trigonal Fe₂ScF₉ (P-3m1) / r2SCAN+U / D_calc 3.02 g/cm^3 / decomposition energy (negative if stable) 12 meV per atom
PdZrF8 (P-1) / r2SCAN+rVV10 / calculated E_g (direct) 1.36 eV
triclinic Zn₂GeO₃ (P-1) / r2SCAN / magnetization M 0.00 μ_B/atom
monoclinic PtAu₂O₅ (P2₁/c) / r2SCAN+rVV10 / D_calc 10.88 g/cm^3 / decomposition energy (negative if stable) 45 meV per atom / cohesive energy E_c 3.81 eV/atom